First-principles data

PBEsol run on ZrMnIr2 (Fm-3m) finished: D_calc = 14.08 g/cm^3, Fermi-level density of states = 0.20 per eV per atom
r2SCAN run on CaRhP (I41md) finished: D_calc = 5.06 g/cm^3, cohesive energy per atom = 4.76 eV per atom, Fermi-level density of states = 0.493 per eV per atom
r2SCAN run on Rb2HfOF4 (P4/mmm) finished: D_calc = 4.53 g/cm^3, ΔE vs. competing phases = 10 meV per atom, cohesive energy per atom = 5.28 eV per atom
PBE run on UHS (P63/mmc) finished: D_calc = 10.24 g/cm^3, ΔE vs. competing phases = -99 meV per atom, cohesive energy per atom = 4.91 eV per atom, Fermi-level density of states = 0.53 per eV per atom
r2SCAN run on CuFeO2 (P41212) finished: D_calc = 5.10 g/cm^3, ΔE vs. competing phases = 111 meV per atom, cohesive energy per atom = 4.69 eV per atom [experiment: CuFeO2 (delafossite, R-3m): density = 5.52 g/cm³ (synthetic)]
r2SCAN run on LaTi2O4 (Cmcm) finished: D_calc = 6.06 g/cm^3, ΔE vs. competing phases = 138 meV per atom, cohesive energy per atom = 6.70 eV per atom
r2SCAN+rVV10 run on Li2PdI6 (P-31m) finished: D_calc = 5.33 g/cm^3, cohesive energy per atom = 2.39 eV per atom
r2SCAN run on Ba2ReO3N (Immm) finished: D_calc = 8.13 g/cm^3, cohesive energy per atom = 5.65 eV per atom
r2SCAN+D4 run on Hg3AlCl4 (P-1) finished: D_calc = 5.83 g/cm^3
r2SCAN+rVV10 run on KMnTaCl7 (P42/mmc) finished: D_calc = 3.53 g/cm^3, ΔE vs. competing phases = 58 meV per atom, cohesive energy per atom = 3.94 eV per atom
r2SCAN run on ZnGa2SnAs4 (I-42m) finished: D_calc = 5.39 g/cm^3, ΔE vs. competing phases = 5 meV per atom, cohesive energy per atom = 3.09 eV per atom
r2SCAN+rVV10 run on Cs3SeS2 (P2/m) finished: D_calc = 4.30 g/cm^3, ΔE vs. competing phases = 8 meV per atom, cohesive energy per atom = 3.02 eV per atom
PBE run on MgZrCo4 (F-43m) finished: D_calc = 7.25 g/cm^3, ΔE vs. competing phases = -44 meV per atom, cohesive energy per atom = 4.86 eV per atom, Fermi-level density of states = 1.16 per eV per atom
r2SCAN run on ReB2-type MnB2 (P63/mmc) finished: D_calc = 5.53 g/cm^3, ΔE vs. competing phases = 107 meV per atom, cohesive energy per atom = 5.44 eV per atom, Fermi-level density of states = 0.23 per eV per atom [experiment: MnB2 (P6/mmm): density = 5.3 g/cm³]
r2SCAN run on BeSiO3 (Cmce) finished: D_calc = 2.70 g/cm^3, ΔE vs. competing phases = 26 meV per atom, cohesive energy per atom = 6.39 eV per atom
r2SCAN+rVV10 run on PtAl2Br8 (C2/m) finished: D_calc = 4.28 g/cm^3, ΔE vs. competing phases = 33 meV per atom, cohesive energy per atom = 3.27 eV per atom
r2SCAN+rVV10 run on Cs4MgI6 (Im-3m) finished: D_calc = 3.57 g/cm^3, ΔE vs. competing phases = 87 meV per atom, cohesive energy per atom = 2.81 eV per atom
r2SCAN run on NaCuZrSe3 (Pnma) finished: D_calc = 5.09 g/cm^3, ΔE vs. competing phases = -25 meV per atom, cohesive energy per atom = 4.29 eV per atom
r2SCAN run on Na2MgSb2 (P4/mbm) finished: D_calc = 3.72 g/cm^3, ΔE vs. competing phases = 116 meV per atom, cohesive energy per atom = 2.25 eV per atom, Fermi-level density of states = 0.09 per eV per atom
r2SCAN run on Sc3Pt3Sn2 (P63/mcm) finished: D_calc = 9.90 g/cm^3, cohesive energy per atom = 5.38 eV per atom, Fermi-level density of states = 0.36 per eV per atom
r2SCAN run on NaHS (P3112) finished: D_calc = 1.61 g/cm^3, cohesive energy per atom = 2.92 eV per atom [experiment: NaHS (R-3m): density = 1.79 g/cm³ (298 K)]
r2SCAN run on Co4P (P213) finished: D_calc = 8.37 g/cm^3, ΔE vs. competing phases = 138 meV per atom, cohesive energy per atom = 4.59 eV per atom, Fermi-level density of states = 1.08 per eV per atom
r2SCAN+rVV10 run on Co(OH)2 (C2/m) finished: D_calc = 3.45 g/cm^3, ΔE vs. competing phases = 87 meV per atom, cohesive energy per atom = 4.12 eV per atom [experiment: Co(OH)2 (β, C6 type, P-3m1): density = 3.81 g/cm³]
r2SCAN run on YNi2Ga2 (I4/mmm) finished: D_calc = 7.12 g/cm^3, cohesive energy per atom = 4.41 eV per atom, Fermi-level density of states = 0.55 per eV per atom